Computed values

With PBE0-D3(BJ)/SMD//B3LYP-D4, we obtain for the reaction of OH⁻ with Ge(OSiH₃)(SiH₃)₂-SiH₃ in water, breaking the Ge–Si bond (cluster model of native-oxide-covered SiGe) (3 further explicit waters, etchant at 1 mol/L, associative path) (remark: this method missed its lab check; rough, as its top isn't a saddle; ωB97M-V's barriers for Ge and SiGe are far above those from measured etch rates) an activation free energy at 25 °C (largest rise from the reactants or any earlier minimum) of 107.5 kJ mol⁻¹ and a base-10 logarithm of the per-bond Eyring rate in s⁻¹ at 25 °C and an etchant concentration of 1 mol L⁻¹ of -6.0.

With LC-ωPBE-D3(BJ)/SMD//B3LYP-D4, we obtain for the aqueous oxidation of the Al-Sb bond of Al(OH)2(H2O)-SbH2 (a cluster model of AlSb) by Br2 (3 further explicit waters, etchant at 1 mol/L, one-step oxidation) (remark: this method missed its lab check; the metal has fewer neighbors than in many solids, so may react far more easily than its film; the metal may hold too few waters; ωB97M-V's barriers on metals are below measured ones) an activation free energy at 25 °C (largest rise from the reactants or any earlier minimum) of 36.5 kJ mol⁻¹ and a base-10 logarithm of the per-bond Eyring rate in s⁻¹ at 25 °C and an etchant concentration of 1 mol L⁻¹ of 6.4.

Calculations on the aqueous cleavage of the In-O bond of In(OH)2(H2O)-OZn(OH)(H2O)2 (a cluster model of an oxide of In, Ga, Zn or Sn, such as IGZO or ITO) by water (3 further explicit waters, in pure water, hydrolysis) with ωB97M-V/SMD//B3LYP-D4 (remark: this method missed its lab check; the metal has fewer neighbors than in many solids, so may react far more easily than its film; the metal may hold too few waters; ωB97M-V's barriers on metals are below measured ones; forms with a further bridge, which can be much lower, were left out) yield an activation free energy at 25 °C (largest rise from the reactants or any earlier minimum) of 41.4 kJ mol⁻¹ and a common logarithm of the transition-state theory (TST) rate per bond per second in pure water at 25 °C of 5.5.

With ωB97M-V/SMD//B3LYP-D4, we obtain for the aqueous oxidation of the Ge-H bond of Ge(SiH3)F2-H (a cluster model of SiGe) by HO2⁻ (3 further explicit waters, etchant at 1 mol/L, an alternative to the lowest path found, multistep oxidation) (remark: this method missed its lab check; probably too high, as this functional overestimates saddles with a long O-O bond; ωB97M-V's barriers for Ge and SiGe are far above those from measured etch rates) an activation free energy at 25 °C (largest rise from the reactants or any earlier minimum) of 144.5 kJ mol⁻¹.

Calculations on the aqueous cleavage of the Si-O bond of Si(OH)3-OH by HF with H3O⁺ (3 further explicit waters, etchant at 1 mol/L, its parts already together, an alternative to the lowest path found, associative path) with ωB97M-V/C-PCM//B3LYP-D4 (remark: this method missed its lab check) yield an activation free energy at 25 °C (largest rise from the reactants or any earlier minimum) of 67.8 kJ mol⁻¹.

Calculations on the aqueous cleavage of the In-O bond of [In(OH)3-OSi(OH)3]⁻ (a cluster model of a silicate of In) by F⁻ (3 further explicit waters, etchant at 1 mol/L, an alternative to the lowest path found, a path on which the metal first binds the new group) with LC-ωPBE-D3(BJ)/SMD//B3LYP-D4 (remark: this method missed its lab check; continuum solvation is poor at so high a charge; the metal has fewer neighbors than in many solids, so may react far more easily than its film; the metal may hold too few waters; ωB97M-V's barriers on metals are below measured ones; forms with a further bridge, which can be much lower, were left out) yield an activation free energy at 25 °C (largest rise from the reactants or any earlier minimum) of 50.7 kJ mol⁻¹.

Calculations on the aqueous reaction [BF(OH)₂-OH]⁻ + HF (B-O bond cleavage) (3 further explicit waters, etchant at 1 mol/L, an alternative to the lowest path found, direct path with no adduct) with PBE0-D3(BJ)/SMD//B3LYP-D4 (remark: this method missed its lab check) yield an activation free energy at 25 °C (largest rise from the reactants or any earlier minimum) of 65.6 kJ mol⁻¹.

Calculations on the aqueous cleavage of the Si-C bond of Si(OH)3-CH2SiH3 (a cluster model of SiC or SiCO) by HF (no further explicit waters, etchant at 1 mol/L, a second alternative to the lowest path found, dissociative path) with PBE0-D3(BJ)/SMD//B3LYP-D4 (remark: this method missed its lab check) yield an activation free energy at 25 °C (largest rise from the reactants or any earlier minimum) of 155.0 kJ mol⁻¹.

Calculations on the aqueous cleavage of the Si-O bond of Si(OSiH3)3-OH (a cluster model of SiO2) by F⁻ with NH4⁺ (3 further explicit waters, etchant at 1 mol/L, its parts already together, associative path) with ωB97M-V/SMD//B3LYP-D4 (remark: this method missed its lab check) yield an activation free energy at 25 °C (largest rise from the reactants or any earlier minimum) of 65.1 kJ mol⁻¹ and a log10 of the reaction rate per bond in 1/s from the Eyring equation at 25 °C with the preassociated etchant complex at 1 M of 1.4.

Calculations on the aqueous cleavage of the Ga-Sb bond of Ga(OH)2(H2O)-SbH2 (a cluster model of GaSb) by HCl (3 further explicit waters, etchant at 1 mol/L, its parts already together, a path on which the metal first binds the new group) with ωB97M-V/SMD//B3LYP-D4 (remark: this method missed its lab check; the metal has fewer neighbors than in many solids, so may react far more easily than its film; the metal may hold too few waters; ωB97M-V's barriers on metals are below measured ones) yield an activation free energy at 25 °C (largest rise from the reactants or any earlier minimum) of 101.2 kJ mol⁻¹ and a log10 of the reaction rate per bond in 1/s from the Eyring equation at 25 °C with the preassociated etchant complex at 1 M of -4.9.

Calculations on the reaction of NH₂O⁻(aq) with the low-k SiOCH model cluster Si(CH₃)(OH)₂-OSiH₃ that cleaves the Si–O bond (3 further explicit waters, etchant at 1 mol/L, associative path) with PBE0-D3(BJ)/SMD//B3LYP-D4 (remark: this method missed its lab check) yield an activation free energy at 25 °C (largest rise from the reactants or any earlier minimum) of 65.4 kJ mol⁻¹ and a base-10 logarithm of the per-bond Eyring rate in s⁻¹ at 25 °C and an etchant concentration of 1 mol L⁻¹ of 1.3.

Calculations on F⁻-induced Ge–Si bond scission in the SiGe model cluster Ge(SiH₃)₂(OH)-SiH₃ in water (3 further explicit waters, etchant at 1 mol/L, associative path) with ωB97M-V/SMD//B3LYP-D4 (remark: this method missed its lab check; ωB97M-V's barriers for Ge and SiGe are far above those from measured etch rates) yield an activation free energy at 25 °C (largest rise from the reactants or any earlier minimum) of 142.2 kJ mol⁻¹, a base-10 logarithm of the per-bond Eyring rate in s⁻¹ at 25 °C and an etchant concentration of 1 mol L⁻¹ of -12.1 and a log k2 (Eyring, per bond, k2 in M⁻¹ s⁻¹, 25 °C, infinite dilution) of -12.1.

With ωB97M-V/SMD//B3LYP-D4, we obtain for the aqueous cleavage of the Y-O bond of Y(OH)F(H2O)-OY(OH)2(H2O) (a cluster model of Y2O3) by H3PO4 (3 further explicit waters, etchant at 1 mol/L, an alternative to the lowest path found, a path on which the metal first binds the new group) (remark: this method missed its lab check; rough, as a constrained structure stands in for a saddle; the metal has fewer neighbors than in many solids, so may react far more easily than its film; the metal may hold too few waters; ωB97M-V's barriers on metals are below measured ones; forms with a further bridge, which can be much lower, were left out) an activation free energy at 25 °C (largest rise from the reactants or any earlier minimum) of 39.3 kJ mol⁻¹.

With ωB97M-V/C-PCM//B3LYP-D4, we obtain for the B(OH)F-OSi(OH)₃ + OH⁻ reaction in water (B–O cleavage, borosilicate glass cluster model) (3 further explicit waters, etchant at 1 mol/L, associative path) (remark: this method missed its lab check) an activation free energy at 25 °C (largest rise from the reactants or any earlier minimum) of 65.0 kJ mol⁻¹ and a base-10 logarithm of the per-bond Eyring rate in s⁻¹ at 25 °C and an etchant concentration of 1 mol L⁻¹ of 1.4.

Calculations on the reaction of HF₂⁻(aq) with the low-k SiOCH model cluster Si(OSiH₃)₂(CH₃)-OSiH₃ that cleaves the Si–O bond (3 further explicit waters, etchant at 1 mol/L, associative path) with r²SCAN-D4/SMD//B3LYP-D4 (remark: this method missed its lab check) yield an activation free energy at 25 °C (largest rise from the reactants or any earlier minimum) of 61.3 kJ mol⁻¹ and a base-10 logarithm of the per-bond Eyring rate in s⁻¹ at 25 °C and an etchant concentration of 1 mol L⁻¹ of 2.1.

Calculations on the aqueous cleavage of the Si-O bond of SiF3-OB(OH)2 (a cluster model of borosilicate glass) by HF2⁻ (3 further explicit waters, etchant at 1 mol/L, a second alternative to the lowest path found, associative path) with PBE0-D3(BJ)/SMD//B3LYP-D4 (remark: this method missed its lab check; rough, as a constrained structure stands in for a saddle) yield an activation free energy at 25 °C (largest rise from the reactants or any earlier minimum) of 26.6 kJ mol⁻¹.

With r²SCAN-D4/SMD//B3LYP-D4, we obtain for Sc-O bond breaking by HCl(aq) in Sc₂O₃ modeled as a Sc(OH)₂(H₂O)-OSc(OH)₂(H₂O) cluster (3 further explicit waters, etchant at 1 mol/L, its parts already together, a path on which the metal first binds the new group) (remark: this method missed its lab check; the metal has fewer neighbors than in many solids, so may react far more easily than its film; the metal may hold too few waters; ωB97M-V's barriers on metals are below measured ones; forms with a further bridge, which can be much lower, were left out) an activation free energy at 25 °C (largest rise from the reactants or any earlier minimum) of 58.4 kJ mol⁻¹ and a log10 of the reaction rate per bond in 1/s from the Eyring equation at 25 °C with the preassociated etchant complex at 1 M of 2.6.

Calculations on the aqueous cleavage of the Si-O bond of SiF3-OSO2OH (a cluster model of SiO2 in sulfuric acid) by HF (3 further explicit waters, etchant at 1 mol/L, associative path) with ωB97M-V/C-PCM//B3LYP-D4 (remark: this method missed its lab check) yield an activation free energy at 25 °C (largest rise from the reactants or any earlier minimum) of 28.6 kJ mol⁻¹ and a base-10 logarithm of the per-bond Eyring rate in s⁻¹ at 25 °C and an etchant concentration of 1 mol L⁻¹ of 7.8.

Calculations on the aqueous cleavage of the Si-N bond of Si(SiH3)(NH2)2-NHSiH3 (a cluster model of silicon-rich nitride) by water (helped by H3PO4) (3 further explicit waters, etchant at 1 mol/L, an alternative to the lowest path found, associative path) with ωB97M-V/SMD//B3LYP-D4 (remark: this method missed its lab check; ωB97M-V's Si-N barriers are far below those from measured etch rates) yield an activation free energy at 25 °C (largest rise from the reactants or any earlier minimum) of 66.0 kJ mol⁻¹.

Calculations on the Si–H bond-breaking reaction of Si(OSiH₃)₃–H, a cluster model for native SiO_x on Si, with H₂F₃⁻(aq) (3 further explicit waters, etchant at 1 mol/L, an alternative to the lowest path found, associative path) with LC-ωPBE-D3(BJ)/SMD//B3LYP-D4 (remark: this method missed its lab check) yield an activation free energy at 25 °C (largest rise from the reactants or any earlier minimum) of 85.8 kJ mol⁻¹.

Calculations on the aqueous-phase attack of the HF₂⁻ ion that cleaves the Si–N bond of Si(NH₂)₂F-NH₂ (a cluster representing silicon nitride) (3 further explicit waters, etchant at 1 mol/L, associative path) with DLPNO-CCSD(T)/CBS//B3LYP-D4 plus ωB97M-V/SMD solvation (remark: this method missed its lab check; ωB97M-V's Si-N barriers are far below those from measured etch rates) yield an activation free energy at 25 °C (largest rise from the reactants or any earlier minimum) of 44.7 kJ mol⁻¹ and a base-10 logarithm of the per-bond Eyring rate in s⁻¹ at 25 °C and an etchant concentration of 1 mol L⁻¹ of 5.0.

Calculations on the aqueous Si(OH)₃-Cl + OH⁻ reaction (Si-Cl bond broken) (3 further explicit waters, etchant at 1 mol/L, direct path with no adduct) with r²SCAN-D4/SMD//B3LYP-D4 (remark: this method missed its lab check) yield an activation free energy at 25 °C (largest rise from the reactants or any earlier minimum) of 42.6 kJ mol⁻¹ and a base-10 logarithm of the per-bond Eyring rate in s⁻¹ at 25 °C and an etchant concentration of 1 mol L⁻¹ of 5.3.

Calculations on Si-N bond breaking by HF + H₃O⁺ (aqueous, SiO_xN_y cluster model Si(OSiH₃)₃-NHSiH₃) (3 further explicit waters, etchant at 1 mol/L, its parts already together, associative path) with r²SCAN-D4/SMD//B3LYP-D4 (remark: this method missed its lab check; ωB97M-V's Si-N barriers are far below those from measured etch rates) yield an activation free energy at 25 °C (largest rise from the reactants or any earlier minimum) of 40.0 kJ mol⁻¹ and a log10 of the reaction rate per bond in 1/s from the Eyring equation at 25 °C with the preassociated etchant complex at 1 M of 5.8.

Calculations on the aqueous cleavage of the Si-C bond of Si(OSiH3)3-CH3 (a cluster model of a low-k organosilicate) by HF2⁻ (3 further explicit waters, etchant at 1 mol/L, associative path) with ωB97M-V/SMD//B3LYP-D4 (remark: this method missed its lab check) yield an activation free energy at 25 °C (largest rise from the reactants or any earlier minimum) of 159.4 kJ mol⁻¹, a base-10 logarithm of the per-bond Eyring rate in s⁻¹ at 25 °C and an etchant concentration of 1 mol L⁻¹ of -15.1 and a log k2 (Eyring, per bond, k2 in M⁻¹ s⁻¹, 25 °C, infinite dilution) of -15.1.